Computed values

- titanium(IV) carbide in Fm-3m, helium trapped by the carbon vacancy, He coordinated by 6 Ti and 12 C: PBEsol on rescaled r2SCAN geometries (remark: not checked against measurements) binding energy Eb between the vacancy and the He interstitial (zero-point vibrations omitted, positive if binding is favourable) 2.61 eV, He–vacancy binding energy (relative to interstitial He, positive for attraction, with r2SCAN ZPE correction) 2.63 eV
- WSi2 in I4/mmm, He trapped at a vacancy of W, He next to 10 Si and 4 W: r2SCAN+rVV10 on rescaled r2SCAN geometries (remark: not checked against measurements) binding energy Eb between the vacancy and the He interstitial (zero-point vibrations omitted, positive if binding is favourable) 4.51 eV, He–vacancy binding energy (relative to interstitial He, positive for attraction, with r2SCAN ZPE correction) 4.55 eV